DFT results

Formula, System, Theory, Shortest nonbonded distance from adsorbate Al to surface C [Å], Largest change in Al-Cl bond length on adsorption [Å]
AlCl3 on a free-standing graphene monolayer, "intact molecule, surface coverage 0.77 nm^-2", r²SCAN+rVV10, 2.92, 0.014